First-principles data

With B2GP-PLYP-D3(BJ)//ωB97X-D3(BJ), we obtain for gaseous Fe(C6H6)(C4H6)⁻ (doublet, anion of: (benzene)(butadiene)iron) (remark: spin-contaminated; the ion is at best metastable) a change in electronic energy from doublet to quartet of 1.01 eV. With PBE0-D3(BJ)//ωB97X-D3(BJ), we obtain for gaseous Ru(CO)(tBu-dad)⁻ (doublet, anion of: carbonyl(1,4-di-tert-butyl-1,4-diazabutadiene)ruthenium) a change in electronic energy from doublet to quartet of 0.09 eV.